Compound	Space group	System	Method	Remark	Result
quartz (silica)	P3_221	Nb replacing Si (Nb_Si), net spin 2 μB at charge -1 and 1 μB at charge -2	HSE	a lower electronic state was found; one vibration describes it poorly; from an extrapolated curve; such barriers missed their lab check, and real ones can be far lower	Marcus barrier height for electron trapping at the defect with charge -1 0.57 eV; Eb (Marcus), hole capture, q = -2 1.19 eV
(benzene)(1,3-cyclohexadiene)ruthenium adsorbed on amorphous Si2N2O with 1.7 NH2, 3.4 OH and 3.4 NH per nm²	-	coverage 0.85 per nm², intact	r2SCAN+rVV10	not checked against measurements; one small patch, and a learned potential made the glass; the surface is metastable, as it has a lower form	adsorption energy, defined as E(adsorbate/surface) − E(surface) − E(free adsorbate) -0.90 eV
gaseous SiHCl2⁻	-	singlet, anion of: dichlorosilyl radical	ωB97X-D3(BJ)	-	net atomic charge of silicon in the Hirshfeld scheme -0.15 e; net atomic charge of hydrogen in the Hirshfeld scheme -0.15 e; Hirshfeld atomic charge of each Cl -0.35 e
a-In–Ga–Zn–O with cation ratio In:Ga:Zn = 1:3:2	-	Ga atom (bonded to 4 O; 3.16 Å from the defect) at an O vacancy holding one H (charge -1; as H on metal; the missing O was bonded to 1 Ga and 3 Zn; nearest metals Ga at 1.6 Å, Zn at 1.6 Å, Ga at 2.0 Å, Ga at 3.2 Å and Ga at 3.3 Å)	HSE06 on r2SCAN geometries	such values missed their lab check; a learned potential made the glass; it may ionize in a larger cell; metals trap two of the electrons, and in HSE06 such forms are almost never as stable as charge +1; the sign means little, as η is near 1	nuclear quadrupole coupling constant C_Q of ⁷¹Ga -10.2 MHz
α-aluminum oxide	-	Ga replacing Al next to C replacing O (Ga_Al–C_O), charge -2	r²SCAN	such values missed their lab check	initial-state O 1s core-level shift ΔEB with respect to the perfect crystal for the atom at 3.2 Å from the defect centre -0.75 eV; initial-state O 1s core-level shift ΔEB with respect to the perfect crystal for the atom at 3.6 Å from the defect centre -0.47 eV; initial-state O 1s core-level shift ΔEB with respect to the perfect crystal for the atom at 3.7 Å from the defect centre -1.89 eV; initial-state O 1s core-level shift ΔEB with respect to the perfect crystal for the atom at 3.9 Å from the defect centre -1.86 eV
gaseous Mg(OtBu)2	-	-	PBE0-D3(BJ)	-	central-atom-to-ligand Mg-O distance 1.758 Å; IAO charge on the central Mg 1.75 e; q_Bader(Mg), central atom 1.77 e
bare InP(110)	-	surface In atom (bonded to 2 P, and to 2 O of the adsorbate; 0.2 Å below the adsorbate-free surface's top heavy atom) beside reacted O3 (split into 3 × O (on In and P)), coverage 0.68 per nm²	r2SCAN ΔSCF on r2SCAN+rVV10 geometries	its lab check passed, but had no case like this; its calibration, in a metal, may not carry over; other products may be lower	binding energy Eb of the indium 3d5/2 level with respect to the vacuum level of the surface without adsorbates (calibrated to one measured line) 449.61 eV
gas-phase dissociative electron attachment e⁻ + SnCl3(SMe) → SnCl3 + SMe⁻	-	-	r2SCAN-D4//ωB97X-D3(BJ)	not checked against measurements	thermochemical threshold at 0 K 0.87 eV
surface reaction CHC(C)O* + O* ⟶ CC(C)O* + OH* on the Mo(111) slab	-	-	optB88-vdW//rev-vdW-DF2	not checked against measurements	ΔE of reaction with adsorbates at infinite separation 0.99 eV
a-In–Ga–Zn–O with cation ratio In:Ga:Zn = 2:1:2	-	O atom (bonded to 2 In, 1 Ga and 1 Zn; 3.86 Å from the defect) at an O vacancy holding one H (charge -1; as H on metal; the missing O was bonded to 3 In and 1 Ga; nearest metals Ga at 1.6 Å, In at 2.2 Å, In at 2.4 Å, In at 2.5 Å and Ga at 3.4 Å)	r²SCAN	not checked against measurements; a learned potential made the glass; it may ionize in a larger cell; metals trap two of the electrons, and in HSE06 such forms are almost never as stable as charge +1; includes a lasting rearrangement of the glass; without the cell's charged background, about 0.2 eV higher per unit of positive charge; with the core hole its sign may differ	O 1s BE shift (initial state only) vs. mean O BE of the defect-free film 0.40 eV; initial-state O 1s core-level binding energy shift relative to the same atom in the defect-free structure -0.06 eV
adlayer of OH on Si-terminated IrSi(011) (axes b < a < c)	-	1.57 nm² cell	r2SCAN+rVV10//rev-vdW-DF2	not checked against measurements; the surface itself rearranges; at best metastable in rev-vdW-DF2	E_form per adsorbate (mean, 12.7 nm⁻², reference states H2O(g), H2(g)) -0.70 eV
interstitially incorporated N2 molecule in amorphous indium-gallium oxide (In:Ga molar ratio of 1:2)	-	charge 0, as an N2 molecule, with N bonded to no metal, and N bonded to no metal	r²SCAN	a learned potential made the glass	bond distance R_N–N 1.096 Å; highest harmonic frequency from a partial Hessian of the defect atoms only 2359 cm^-1; avg. Bader charge per atom of that N -0.06 e
NiAl(110) (clean surface)	-	N atom (bonded to 2 C and Sn, and to Al of the surface; N-C 1.47 Å, N-Sn 2.45 Å, N-surface Al 1.98 Å; one of 2 alike) of intact adsorbed Sn(NMe2)4, coverage 1.08 per nm²	RPBE ΔSCF on r2SCAN+rVV10 geometries	its lab check passed, but had no case like this; partly dissociated, with a bond stretched by over 18%	N 1s binding energy (referenced to the Fermi level, calibrated to one measured line) 397.93 eV
P21/c monoclinic phase of HfO2 with Pr dopants at 12.5% of cation sites and charge-neutralizing O vacancies at 3.12% of sites	-	stress-free, one quasi-random Hf28Pr4O62 cell	GGA-PBEsol	not checked against measurements	shortest edge length of the pseudo-cubic unit cell 5.169 Å; intermediate pseudocubic lattice parameter 5.223 Å; largest of the three pseudocubic cell lengths 5.319 Å
a-In–Ga–Zn–O with cation ratio In:Ga:Zn = 5:1:3	-	O atom (neighbours Zn at 2.04 Å (which has 4 O), Zn at 2.05 Å (4 O), In at 2.11 Å (5 O), In at 2.16 Å (5 O); 2.51 Å from the defect) at an O vacancy holding two H (charge 0; as two H on metals; the missing O was bonded to 3 In and 1 Zn; nearest metals In at 2.0 Å, In at 2.5 Å, Zn at 2.5 Å, In at 2.7 Å and In at 2.8 Å)	LAK ΔSCF on r2SCAN geometries	not checked against measurements; a learned potential made the glass; includes a lasting rearrangement of the glass	O 1s BE shift vs. mean O BE of the defect-free film 0.19 eV
otherwise Cl-covered Si(001) with a (2×1) reconstruction	-	reaction B2H6(g) → BH3* + BH3(g) (dissociative adsorption) at the two atoms of one dimer (bare Si and bare Si), 2.36 nm² cell	rev-vdW-DF2//r2SCAN+rVV10	r2SCAN+rVV10 missed its lab check on barriers; the saddle covers only part of the step	activation energy from the adsorbed state 0.28 eV; ΔETS with reactants at infinite separation as reference -0.18 eV; overall reaction barrier, maximum energy rise from any state to a subsequent state, including product desorption 0.45 eV